Simulation summary

When the gas-phase dissociation dmamp⁻ → (CH3)2NCH2C(O)CH3 + CH3⁻ (parent molecule: 1-dimethylamino-2-methyl-2-propoxyl radical) is calculated with ωB97M-V//ωB97X-D3(BJ) (remark: not checked against measurements), the reaction energy for dissociation at 0 K is 2.06 eV.

When the gas-phase dissociation MoCp2Me2⁺ → MoCpMe2 + Cp⁺ is calculated with ωB97M-V//ωB97X-D3(BJ) (remark: not checked against measurements; a ground state's spin is unsure), the reaction energy for dissociation at 0 K is 6.12 eV.

We ran ωB97M-V//ωB97X-D3(BJ) on the gas-phase dissociation Zn(OH)(hfac)⁺ → Zn(hfac) + OH⁺ (hfac: hexafluoroacetylacetonato) (remark: not checked against measurements) and found that its reaction energy for dissociation at 0 K is 7.24 eV.

We ran ωB97M-V//ωB97X-D3(BJ) on the gas-phase dissociation GaMe2(GeH3)⁺ → GaMe(GeH3) + CH3⁺ (remark: not checked against measurements) and found that its reaction energy for dissociation at 0 K is 4.75 eV.

We ran ωB97M-V//ωB97X-D3(BJ) on the gas-phase dissociation MoO(OMe)⁻ → MoO + OCH3⁻ (remark: not checked against measurements) and found that its reaction energy for dissociation at 0 K is 4.04 eV.

When the gas-phase dissociation GaMe(nBu)⁺ → GaMe + nBu⁺ (rearranged) is calculated with ωB97M-V//ωB97X-D3(BJ) (remark: not checked against measurements), the reaction energy for dissociation at 0 K is 2.61 eV.

We ran ωB97M-V//ωB97X-D3(BJ) on the breakup of the free In(OH)$_2$⁻ ion into separated In(OH) and OH⁻ fragments (remark: not checked against measurements) and found that its reaction energy for dissociation at 0 K is 2.41 eV.

We ran ωB97M-V//ωB97X-D3(BJ) on the gas-phase dissociation SiCl3(OtBu)⁺ → SiCl3⁺ + OtBu (remark: not checked against measurements) and found that its reaction energy for dissociation at 0 K is 3.01 eV.

When the gas-phase dissociation AlCl(NHtBu)⁻ → Al(NHtBu) + Cl⁻ is calculated with ωB97M-V//ωB97X-D3(BJ) (remark: not checked against measurements), the reaction energy for dissociation at 0 K is 1.44 eV.

When the gas-phase dissociation InMe2(CH2SiMe3)⁺ → InMe2⁺ + CH2SiMe3 is calculated with ωB97M-V//ωB97X-D3(BJ) (remark: not checked against measurements), the reaction energy for dissociation at 0 K is 0.92 eV.

When the gas-phase dissociation SnH3(OSiMe3)⁻ → SnH3⁻ + OSiMe3 is calculated with ωB97M-V//ωB97X-D3(BJ) (remark: not checked against measurements), the reaction energy for dissociation at 0 K is 2.30 eV.

We ran ωB97M-V//ωB97X-D3(BJ) on the gas-phase dissociation ZrCl2Br⁺ → ZrClBr + Cl⁺ (remark: not checked against measurements) and found that its reaction energy for dissociation at 0 K is 10.40 eV.